Computed values

r²SCAN+rVV10 run on monoclinic Se3 V1 (P21/m, #11) finished: mean electron effective mass = 0.83 m_e